gaseous ZnEt(OMe)⁺, doublet, cation of: ethyl(methoxo)zinc
functional: ωB97X-D3(BJ)
zero-point energy correction: 2.821 eV

gaseous Rh(thd)⁻, doublet, anion of: (2,2,6,6-tetramethyl-3,5-heptanedionato)rhodium
functional: ωB97X-D3(BJ)
remark: a ground state's spin is unsure
zero-point energy correction: 7.679 eV

gaseous IMe⁺, doublet, cation of: 1,3-dimethylimidazol-2-ylidene
functional: ωB97X-D3(BJ)
zero-point energy correction: 3.496 eV

gaseous ZnMe(GeH3)⁻, doublet, anion of: (germyl)(methyl)zinc
functional: ωB97X-D3(BJ)
zero-point energy correction: 1.515 eV

gaseous WCl5(SH)⁺, doublet, cation of: pentachloro(sulfanyl)tungsten
functional: ωB97X-D3(BJ)
zero-point energy correction: 0.458 eV
lowest harmonic vibrational frequency: 46 cm-1
maximum harmonic wavenumber ν̃_max: 2727 cm-1

gaseous ZrFCl2⁺, singlet, cation of: dichlorofluorozirconium
functional: ωB97X-D3(BJ)
zero-point energy correction: 0.130 eV

gaseous In(NHMe)3⁺, doublet, cation of: tris(methylamido)indium
functional: ωB97X-D3(BJ)
zero-point energy correction: 4.367 eV

gaseous RuF2Cl, name: chlorodifluororuthenium
functional: ωB97X-D3(BJ)
zero-point energy correction: 0.140 eV

gaseous BCl2(OiPr), name: dichloro(isopropoxy)borane
functional: ωB97X-D3(BJ)
zero-point energy correction: 2.905 eV

gaseous HBr⁻, doublet, in loosely held pieces, anion of: hydrogen bromide
functional: ωB97X-D3(BJ)
remark: the ion is at best metastable
zero-point energy correction: 0.033 eV
vibrational frequency (harmonic): 530 cm-1

gaseous HfEt(NMe2)3⁻, doublet, anion of: tris(dimethylamido)(ethyl)hafnium
functional: ωB97X-D3(BJ)
remark: the ion is at best metastable
zero-point energy correction: 8.334 eV

gaseous SOCl, name: chlorooxosulfur
functional: ωB97X-D3(BJ)
zero-point energy correction: 0.128 eV

gaseous HfMe⁺, singlet, cation of: methylhafnium
functional: ωB97X-D3(BJ)
zero-point energy correction: 0.899 eV
lowest harmonic vibrational frequency: 380 cm-1
maximum harmonic wavenumber ν̃_max: 3105 cm-1

gaseous Te(OMe)2, name: dimethoxotellurium
functional: ωB97X-D3(BJ)
zero-point energy correction: 2.290 eV

gaseous S2F2⁺, doublet, cation of: disulfur difluoride
functional: ωB97X-D3(BJ)
zero-point energy correction: 0.195 eV

gaseous MnH(CO)2⁻, quartet, anion of: dicarbonylhydridomanganese
functional: ωB97X-D3(BJ)
zero-point energy correction: 0.518 eV
lowest harmonic vibrational frequency: 103 cm-1
maximum harmonic wavenumber ν̃_max: 1959 cm-1